First-principles data

[DD-r²SCAN] α-aluminum oxide (R-3c, no. 167), C replacing O, net spin 1 μB at charge -1 and 0 μB at charge -2, in a metastable form at charge -1 (remark: such values missed their lab check): photon energy of vertical emission on electron capture at charge -1, if radiative = 3.24 eV, vertical optical ionization energy, electron to the conduction band, initial charge state -2 = 6.21 eV, vertical emission energy for radiative hole capture at charge state -2 = 3.94 eV, vertical photoionization energy for hole emission from charge state -1 = 6.91 eV
[hybrid DFT (HSE06)] monoclinic HfO2 (P21/c), S on O's site next to a vacancy of O, on the O site with 3 Hf neighbours at a mean 2.08 Å and the O site with 3 Hf neighbours at a mean 2.08 Å, net spin 1 μB at charge +3 and 0 μB at charge +2, in a metastable form at charge +3 (remark: it has rearranged away from the named sites; one charge is never the lowest (negative U); such energies were too low in their lab check): photon energy of vertical emission on electron capture at charge +3, if radiative = 3.74 eV
[HISS] 4H-silicon carbide, O interstitial next to antisite Si on the C sublattice, on the quasi-cubic site of C, net spin 0 μB at charge +2 and 1 μB at charge +1, in a metastable form at charge +2 (remark: one charge is never the lowest (negative U); such values missed their lab check): photon energy of vertical emission on electron capture at charge +2, if radiative = 0.69 eV, vertical optical ionization energy, electron to the conduction band, initial charge state +1 = 3.43 eV, vertical emission energy for radiative hole capture at charge state +1 = 0.26 eV, vertical photoionization energy for hole emission from charge state +2 = 2.99 eV
[DFT (r2SCAN)] β-Ga2O3 (C2/m), As on Ga's site, on the Ga site with 6 O neighbours at a mean 2.00 Å, net spin 1 μB at charge +1 and 0 μB at charge 0, in a metastable form at charge +1 (remark: one charge is never the lowest (negative U); such energies were too low in their lab check): photon energy of vertical emission on electron capture at charge +1, if radiative = 0.12 eV, vertical optical ionization energy, electron to the conduction band, initial charge state 0 = 2.30 eV
[HISS] α-quartz silicon dioxide (P3221, no. 154), Zr replacing Si next to Al replacing Si, net spin 2 μB at charge +1 and 1 μB at charge 0, in a metastable form at charge +1 (remark: the same atoms are lower as another defect; such values missed their lab check): photon energy of vertical emission on electron capture at charge +1, if radiative = 6.87 eV, vertical photoionization energy for hole emission from charge state +1 = 2.10 eV
[hybrid DFT (HSE06)] gallium(III) nitride (GaN), Fe replacing Ga next to B replacing Ga, net spin 5 μB at charge 0 and 4 μB at charge -1 (remark: such energies were too low in their lab check): photon energy of vertical emission on electron capture at charge 0, if radiative = 0.10 eV, vertical optical ionization energy, electron to the conduction band, initial charge state -1 = 1.21 eV, vertical emission energy for radiative hole capture at charge state -1 = 2.00 eV, vertical photoionization energy for hole emission from charge state 0 = 3.11 eV
[DD-r²SCAN] silicon (Si), Sn on a lattice site next to N on a lattice site, net spin 0 μB at charge +1 and 1 μB at charge 0 (remark: such values missed their lab check): photon energy of vertical emission on electron capture at charge +1, if radiative = 0.40 eV, vertical optical ionization energy, electron to the conduction band, initial charge state 0 = 0.87 eV, vertical emission energy for radiative hole capture at charge state 0 = 0.28 eV, vertical photoionization energy for hole emission from charge state +1 = 0.75 eV